Computed values

monoclinic GaAlO₃; revPBE+D3; enthalpy of mixing ΔH_mix from the C2/m end members Al₂O₃ and Ga₂O₃ -14.82 meV atom⁻¹
monoclinic GaAl₃O₆ (#8); PET-OMAD-S+D3(BJ) (machine-learned potential); enthalpy of mixing ΔH_mix from the C2/m end members Al₂O₃ and Ga₂O₃ -3.504 meV atom⁻¹
monoclinic Ga₃AlO₆ (#8); MACE-MPA-0+D3(BJ) (machine-learned potential); enthalpy of mixing ΔH_mix from the C2/m end members Al₂O₃ and Ga₂O₃ 0.084 meV atom⁻¹